Computed values

compound; functional; remark; result
TiSi (110) [Pnma]/Sc2S3 (001) [Fddd] stack; r²SCAN+rVV10; this method failed a lab check: work of separation; work of separation W_sep 1.32 J m-2
PtAs2 (100) [Pa-3]/KNbO3 (010) [Amm2] stack; r²SCAN+rVV10; -; "work of separation W_sep 0.50 J m-2; minimum interfacial distance 1.81 angstrom; interface dipole Δ 0.96 eV"
LaS (100) [Fm-3m]/Cu3Ge (001) [Pmmn] stack; r²SCAN+rVV10; -; "work of separation W_sep 1.81 J m-2; minimum interfacial distance 2.54 angstrom; contact potential V_c -2.67 eV"
HoTl (100) [Pm-3m]/Cu2CdSiTe4 (001) [I-42m] stack; r²SCAN+rVV10; this method failed a lab check: work of separation; work of separation W_sep 2.65 J m-2
B6As (10-11) [R-3m]/Si (110) [Fd-3m] stack; r²SCAN+rVV10; -; "work of separation W_sep 4.13 J m-2; minimum interfacial distance 1.99 angstrom; interface dipole Δ 0.78 eV"
LuPd (110) [Pm-3m]/InSbS3 (001) [Pnma] stack; r²SCAN+rVV10; this method failed a lab check: work of separation; work of separation W_sep 1.76 J m-2
ZrN (100) [Fm-3m]/CaTe (100) [Fm-3m] stack; r²SCAN+rVV10; this method failed a lab check: work of separation; work of separation W_sep 0.59 J m-2
ZnSe (110) [F-43m]/MgSiAs2 (110) [I-42d] stack, coincidence cell 2; r²SCAN+rVV10; -; "ideal work of separation 0.60 J m-2; minimum distance across the interface 2.35 angstrom; interface dipole Δ 0.12 eV"
Pm-3n V3Sb(100) on R-3m Cs2O(0001); r²SCAN+rVV10; this method failed a lab check: work of separation; work of separation W_sep 0.44 J m-2
Pnma Ir2Si(100) on Fm-3m Pd(100); r²SCAN+rVV10; -; "work of separation W_sep 4.26 J m-2; minimum interfacial distance 2.42 angstrom; contact potential V_c -0.65 eV"
ScN (100) [Fm-3m]/ZnTe (100) [F-43m] stack; r²SCAN+rVV10; -; "work of separation W_sep 0.90 J m-2; minimum interfacial distance 2.00 angstrom; interface dipole Δ -1.45 eV"
HfMo2 (111) [Fd-3m]/PrH2 (111) [Fm-3m] stack; r²SCAN+rVV10; -; "work of separation W_sep 2.37 J m-2; minimum interfacial distance 1.90 angstrom; contact potential V_c 2.05 eV"
W2B (001) [I4/mcm]/Cu2ZnSnS4 (100) [I-4] stack; r²SCAN+rVV10; this method failed a lab check: work of separation; work of separation W_sep 3.13 J m-2
I-42m Zr3GeO8(001) on P21 HfZrO4(001) [ferroelectric hafnia (100)]; r²SCAN+rVV10; -; "work of separation W_sep 3.41 J m-2; minimum interfacial distance 2.14 angstrom; interface dipole Δ -0.14 eV"
MgCl2 (0001) [P-3m1]/PbO (100) [Pbcm] stack; r²SCAN+rVV10; -; "work of separation W_sep 0.19 J m-2; minimum interfacial distance 3.71 angstrom; interface dipole Δ -0.10 eV"
ZrSi (010) [Cmcm]/Ag2O3 (010) [Fdd2] stack; r²SCAN+rVV10; this method failed a lab check: work of separation; work of separation W_sep 8.13 J m-2
Si3Ge (112) [P-4m2] [diamond structure (110)]/InGaP2 (112) [P-4m2] [zincblende (110)] stack; r²SCAN+rVV10; -; "ideal work of separation 2.43 J m-2; minimum distance across the interface 2.28 angstrom; interface dipole Δ 0.21 eV"
Be (0001) [P6_3/mmc]/LaYO3 (110) [Pnma] stack; r²SCAN+rVV10; this method failed a lab check: work of separation; work of separation W_sep 1.42 J m-2
W5Si3 (110) [I4/mcm]/Th3Sb4 (110) [I-43d] stack; r²SCAN+rVV10; this method failed a lab check: work of separation; work of separation W_sep 2.21 J m-2
C (110) [Fd-3m]/BN (110) [F-43m] stack; r²SCAN+rVV10; -; "ideal work of separation 7.44 J m-2; minimum distance across the interface 1.53 angstrom; interface dipole Δ 0.83 eV"
ZrRu (100) [Pm-3m]/Lu2O3 (100) [Ia-3] stack; r²SCAN+rVV10; this method failed a lab check: work of separation; work of separation W_sep 1.89 J m-2
Bi2Ru2O7 (110) [Fd-3m]/TiPtGe (110) [F-43m] stack; r²SCAN+rVV10; this method failed a lab check: work of separation; work of separation W_sep 2.92 J m-2
rock salt-type KCl (001)/Ru (0001) interface; r²SCAN+rVV10; this method failed a lab check: a work of adhesion's change between two substrates; "work of separation W_sep 0.47 J m-2; work of adhesion (lesser of the work of separation and twice the metal surface energy) 0.47 J m-2; contact angle 149 °"
CuAl2 (101) [I4/mcm]/Cu2HgGeS4 (110) [I-42m] stack; r²SCAN+rVV10; this method failed a lab check: work of separation; work of separation W_sep 1.50 J m-2
PbO (100) [Pbcm]/Ba2ZrO4 (110) [I4/mmm] stack; r²SCAN+rVV10; -; "work of separation W_sep 0.43 J m-2; minimum interfacial distance 2.75 angstrom; interface dipole Δ 0.26 eV"
TaNi2 (112) [I4/mmm]/BaS (100) [Fm-3m] stack; r²SCAN+rVV10; this method failed a lab check: work of separation; work of separation W_sep 2.33 J m-2
Ir(001) on CoSi(001) (FeSi structure); r²SCAN+rVV10; this method failed its lab check; "work of separation W_sep 4.77 J m-2; work of adhesion (lesser of the work of separation and twice the metal surface energy) 4.77 J m-2; contact angle 70 °"
FeSi-type CoSi (001)/Al3Sc (111) interface; r²SCAN+rVV10; this method failed its lab check; "work of separation W_sep 3.03 J m-2; work of adhesion (lesser of the work of separation and twice the metal surface energy) 3.00 J m-2; contact angle 0 °"
P42/mnm TaO2(110) on I41/a SrAu2O4(112); r²SCAN+rVV10; this method failed a lab check: work of separation; work of separation W_sep 3.65 J m-2
Ag(111) on Y2SiO5(−111) (X2 oxyorthosilicate structure); r²SCAN+rVV10; this method failed a lab check: a work of adhesion's change between two substrates; "work of separation W_sep 0.78 J m-2; work of adhesion (lesser of the work of separation and twice the metal surface energy) 0.78 J m-2; contact angle 112 °"
VH2 (111) [Fm-3m]/Cu2O (111) [Pn-3m] stack; r²SCAN+rVV10; this method failed a lab check: work of separation; work of separation W_sep 1.76 J m-2
Fm-3m ThN(100) on Pmc21 ScAlN2(010) [wurtzite (10-10)]; r²SCAN+rVV10; this method failed a lab check: work of separation; work of separation W_sep 1.65 J m-2